{"formula": "Ba3TiO5", "sg": "I4/mcm", "case": "(1 0 0) surface", "xc": "r2SCAN meta-GGA", "surface energy per unit area [J m⁻²]": 0.68}
{"formula": "La3Sn", "sg": "Pm-3m", "case": "(110) surface", "xc": "r2SCAN+rVV10", "surface energy per unit area [J m⁻²]": 1.12}
{"formula": "Zn2HfO4", "sg": "C2/m", "xc": "HSE06 hybrid DFT", "total magnetic moment per atom [μ_B/atom]": 0.00}
{"formula": "MgCdTe2", "sg": "I-42d", "case": "(1 0 2) surface", "xc": "r2SCAN+rVV10", "surface energy per unit area [J m⁻²]": 0.42}
{"formula": "Ba3AlSb3", "sg": "Cmce", "case": "(0 0 1) surface", "xc": "r2SCAN meta-GGA", "surface energy per unit area [J m⁻²]": 0.31}
{"formula": "CaLa2S4", "sg": "I-42d", "xc": "r2SCAN meta-GGA", "shear modulus μ [GPa]": 35, "tensile modulus [GPa]": 90, "experiment": "CaLa2S4 (cubic Th3P4 type, I-43d): Young's modulus 96 GPa (ceramic)"}
{"formula": "Zn2TeSe", "sg": "P-4m2", "xc": "HSE06+D3", "calculated E_gap [eV]": 2.03, "experiment": "ZnSe0.5Te0.5 (alloy, F-43m): band gap 2.12 eV"}
{"formula": "SrSi4O9", "sg": "P-6c2", "xc": "r2SCAN meta-GGA", "V/N [Å3/atom]": 11.9}
{"formula": "YNiIn2", "sg": "Cmcm", "case": "(1 7 0) surface, no spin", "xc": "r2SCAN meta-GGA", "work function Φ [eV]": 3.49}
{"formula": "Cs3Ca2Br7", "sg": "I4/mmm", "xc": "r2SCAN meta-GGA", "shear modulus μ [GPa]": 9, "tensile modulus [GPa]": 22}
{"formula": "Sc2Mg2Ni", "sg": "I4/mmm", "xc": "r2SCAN+rVV10", "theoretical density [g/cc]": 3.29, "energy above the lowest-energy combination of other phases [meV/atom]": -4, "E_coh per atom [eV per atom]": 3.61, "DOS at the Fermi level [per eV per atom]": 0.46}
{"formula": "Ba8Sr7CdTi16O48", "sg": "I4mm", "case": "(1 0 0) surface", "xc": "r2SCAN meta-GGA", "surface energy per unit area [J m⁻²]": 1.44}
{"formula": "La6BO6N3", "sg": "Cmcm", "xc": "r2SCAN meta-GGA", "heat of formation [eV per atom]": -2.91}
{"formula": "Gd2Si2O7", "sg": "Pnma", "case": "(100) surface", "xc": "r2SCAN meta-GGA", "surface energy per unit area [J m⁻²]": 1.01}
{"formula": "CdInPSe", "sg": "R3m", "xc": "DD-r2SCANH with spin-orbit coupling", "calculated E_gap [eV]": 1.50}
{"formula": "GdRhAl", "sg": "Pnma", "xc": "r2SCAN meta-GGA", "calculated E_gap [eV]": 0.00}